First-principles data

SCAN run on CoPdNiSi6 in No. 44, [010] axis strained uniaxially by +0.8% finished: electronic density of states near the Fermi level (within about 0.2 eV) = 0.146 states/eV per atom
GGA-PBE run on ordered Sn0.5Ge0.25Si0.25 in No. 25, (001) in-plane biaxial strain of +2%, no out-of-plane cell relaxation (remark: doubtful) finished: electronic density of states near the Fermi level (within about 0.2 eV) = 0.063 states/eV per atom